Simulation summary

compound  case  theory  remark  quadrupole coupling C_Q of ¹⁷O [MHz]
In-Ga-Zn oxide (amorphous, 1:3:2 metal atomic ratio)  O atom (bonded to 1 In, 2 Ga and 1 Zn; 2.69 Å from the defect) at an O vacancy holding one H (charge +1; as H on metal; the missing O was bonded to 1 Ga and 3 Zn; nearest metals Zn at 1.9 Å, Zn at 1.9 Å, Ga at 2.4 Å, Zn at 3.0 Å and Ga at 3.4 Å)  LAK on r²SCAN geometries  such values missed their lab check; a learned potential made the glass; the sign means little, as η is near 1  2.78